Computed values

[r2SCAN meta-GGA] Hf1 O4 Zr1 [Pc, No. 7], Ga(Hf), net spin moment: 0 μB for charge -1, 1 μB for charge -2 (remark: one charge is never the lowest (negative U); one charge would lose its carrier to a band; from an extrapolated curve; such barriers missed their lab check, and real ones can be far lower): classical capture barrier from the configuration-coordinate curves (electron capture at charge -1) = 0.36 eV, Marcus capture barrier (electron capture at charge -1) = 0.35 eV
[DD-PBE0 on HSE06 geometries] alpha-quartz SiO2 [P3221], P on Si's site next to a vacancy of Si, charge 0, spin 1/2, about C1 symmetry, nucleus: Si with 4 O at 1.61 to 1.62 Å, 3.11 Å from the atom with the most spin (remark: the isotropic part lacks core polarization): isotropic ²⁹Si hyperfine coupling a = 0.04 MHz, axial ²⁹Si hyperfine coupling b (A∥ = a + 2b) = -0.43 MHz